Computed values

GGA-PBEsol predicts that MgGeN2 in R-3m has a lowest q = 0 optical phonon frequency ν_opt (minus sign if imaginary) of 213.6 cm⁻¹, a direction-averaged lattice contribution to the thermal conductivity at room temperature of 18.44 W/mK, a κ_ph(300 K) perpendicular to the c axis of 20.26 W/mK, a lattice thermal conductivity parallel to c (300 K) of 14.81 W/mK and an orientation-averaged phonon thermal conductivity at room temperature for isotopically pure material of 19.41 W/mK.